Computed values

## low-temperature Ag₇PS₆ argyrodite
r²SCAN results
D_calc: 5.72 g/cc
formation energy with respect to competing phases: -13 meV/atom
cohesive energy (E_coh): 3.16 eV/atom

## wurtzite zinc monoselenide
the study of doping limits (r2SCAN+rVV10, against HSE06's band edges) results
n-type doping limit below the conduction band minimum: 0.02 eV
VBM-referenced Fermi energy at the hole-doping limit: -0.66 eV

## Ga₃Nb₂Hf₃(10-10) in P6₃/mcm
r²SCAN results
specific surface energy: 2.11 J/m2

## Tl₃AuBa in I4mm
RPBE results
remark: relaxed again to a c axis 8% longer than its try's
H adsorption energy (RPBE): 0.26 eV

## HoCu3Fe4O12 in Im-3
r²SCAN results
remark: 4f moments left out
magnetic moment per atom: 0.70 Bohr magnetons per atom

## Sn₃Tl₃Gd₂ in Pmmm
r²SCAN results
largest site-resolved magnetic moment: 7.17 Bohr magnetons
saturation magnetic polarisation Js: 0.00 T
spin polarization ratio at the Fermi energy (absolute value): 0.00 %
magnetic energy difference ΔE = E_other − EFM (lowest-energy other order): -29 meV per magnetic atom

## TlGaTe2 in I4/mcm, elements: metals
r²SCAN results
minimum site-exchange energy of two unlike atoms: 1.66 eV

## sulfurous anhydride(100) in Aea2
r2SCAN+rVV10 results
specific surface energy: 0.16 J/m2